First-principles data

| Compound | Space group | System | experimental value | Functional | Remark | Result |
|---|---|---|---|---|---|---|
| ordered Ba0.75Sr0.25LaV2O6(112) surface | P4/mmm, tetragonal | - | - | r2SCAN meta-GGA | may be polar | surface energy σ 1.2 J/m2 |
| Cs5KAsI3 | P21/c | - | - | r2SCAN+rVV10 | - | volume per atom 52 Å^3/atom |
| Pt4CuSb3 | Pbam, orthorhombic | - | - | r2SCAN+rVV10 | - | heat of formation -0.2 eV per atom |
| AlPS4 (aluminium thiophosphate) | P-42c, tetragonal | scheme: MBD-FI, parts: chains | - | HSE06+TS | - | TS-corrected HSE06 chain–chain binding energy E_bind 111 meV/Å |
| Nd2ZnIrO6 | P21/c, monoclinic | - | - | r2SCAN meta-GGA | 4f moments left out | magnetic moment 0.0 Bohr magnetons per atom |
| Li3FeN2 | Ia-3 | transition: Néel | Li3FeN2 (Ibam): Néel temperature 10 K (magnetic susceptibility) | r2SCAN linear response, Monte Carlo | - | AFM transition temperature T_N from linear-response J_ij 1375 K |
| Ta2MoC2 | I4/mmm | - | - | r2SCAN meta-GGA | - | heat of formation -0.6 eV per atom |
| Ni4Pd | Immm, orthorhombic | - | - | r2SCAN+rVV10 | - | heat of formation 0.0 eV per atom |
| HfMoO5 | P4/n, tetragonal | - | - | r2SCAN+rVV10 | - | volume per atom 14 Å^3/atom |
| Ca4SiO2 | Pnma, orthorhombic | - | - | r2SCAN meta-GGA | the magnetic order is undecided | maximum local magnetic moment 0.07 μ_B; saturation magnetization 0.06 T; magnitude of the spin polarization at the Fermi level 64 % |
| PtS (platinous sulfide) | P42/mmc, tetragonal | - | optical gap 0.8 eV (300 K, direct) | an optimally tuned hybrid with spin-orbit coupling | - | calculated VBM–CBM gap 1.4 eV |
| MgSnSe | Cmcm, orthorhombic | - | - | r2SCAN+rVV10 | - | ρ 5.25 g/cm3; energy above the lowest-energy combination of other phases 84 meV per atom; cohesive energy (E_coh) 3.56 eV per atom; electronic DOS g(E_F) 0.14 per eV per atom |
| Bh CoPt | - | - | CoPt (P4/mmm): band gap 0 eV (metallic, no gap) | r2SCAN meta-GGA | - | calculated VBM–CBM gap 0.0 eV |
| SrC3 | P21/c | - | - | r2SCAN+rVV10 | - | magnetic moment 0.0 Bohr magnetons per atom |
| Ti2RhCu2Ge2Si2 | P4mm | - | - | r2SCAN meta-GGA | - | volume per atom 14 Å^3/atom |
| Ni2Pd5Cu4Au | P4/mmm, tetragonal | - | - | DFT (PBEsol) | - | maximum local magnetic moment 0.80 μ_B; saturation magnetization 0.00 T; magnitude of the spin polarization at the Fermi level 0.00 %; energy gain of the FM state over the most stable alternative spin configuration -6 meV per magnetic atom |
| FeP3N6 | P42/nmc, tetragonal | - | - | r2SCAN+rVV10 | - | maximum local magnetic moment 3.78 μ_B; saturation magnetization 0.00 T; energy gain of the FM state over the most stable alternative spin configuration -46 meV per magnetic atom |
| Li2CoO2 | I41/acd, tetragonal | element: Li | - | r2SCAN+U | - | average lithium binding energy 3.45 eV; mean deinsertion voltage from the starting composition to the Li-free host 3.45 V; ΔV/V_0 on Li insertion (V_0 = volume of the Li-free host) -6.7 %; energy above the convex hull of competing phases for the host emptied of all lithium 478 meV per atom |
| SrLaCuRuO6 | Pc, monoclinic | - | - | r2SCAN+U | - | magnetic moment 0.0 Bohr magnetons per atom |
| Ni5O6 | C2/m | - | - | r2SCAN+U | - | shear modulus G 90 GPa; Young's modulus 228 GPa |
| ScOsO4 | P21/c | - | - | r2SCAN meta-GGA | - | shear modulus G 79 GPa; Young's modulus 208 GPa |
| Al(NO3)2F | P41, tetragonal | - | - | r2SCAN+rVV10 | - | volume per atom 12 Å^3/atom |
| PdPtZn2 | P4/mmm, tetragonal | - | - | r2SCAN meta-GGA | - | volume per atom 14 Å^3/atom |
| ordered NiGe0.25Si0.75 | Pm, monoclinic | - | - | r2SCAN meta-GGA | - | heat of formation -0.4 eV per atom |
| InAlSi2S6 | I4/mcm | - | - | r2SCAN meta-GGA | - | shear modulus G 11 GPa; Young's modulus 27 GPa |
| Ni3PdSb3 | Cmcm | - | - | r2SCAN+rVV10 | - | volume per atom 16 Å^3/atom |
| NaCl-type magnesium polonide | - | - | - | the relaxation of a second structure type (r2SCAN+rVV10) | - | E_g (DFT, zinc blende) 1.74 eV |
| BiRuTaO7 | C2, monoclinic | - | - | r2SCAN+rVV10 | - | maximum local magnetic moment 1.29 μ_B; saturation magnetization 0.00 T; magnitude of the spin polarization at the Fermi level 0.00 % |
| MoGe3P5 | P21/m | no spin | - | r2SCAN+rVV10 | - | heat of formation -0.1 eV per atom |
| CuV2O5 | Pmmn, orthorhombic | - | - | r2SCAN linear response | - | Curie-Weiss temperature from linear response 177 K; mean-field Néel temperature T_N from linear-response theory 250 K |
| Sr3(AsO4)2 (tristrontium diarsenate) | R-3m, rhombohedral | - | formation enthalpy -3317.1 kJ/mol (298 K) | r2SCAN meta-GGA | - | heat of formation -2.5 eV per atom |
| MgSc2ZrO6 | Ibca, orthorhombic | - | - | r2SCAN meta-GGA | - | shear modulus G 80 GPa; Young's modulus 208 GPa |